According to r2SCAN+U, Ba2CrO4 (P21/c) has an electron effective mass of 1.50 mₑ.

According to r²SCAN, Ni3Cu2Zn4 (C2/m) (remark: metallic, and in good metals electrons carry most of the heat) has a Pugh's ductility index (B/G) of 3.09, a longitudinal speed of sound of 5.07 km s⁻¹, a transverse wave speed cT of 2.41 km s⁻¹, an average acoustic velocity of 2.71 km s⁻¹, a ΘD of 355 K and a κL,min of 1.1 W/m·K.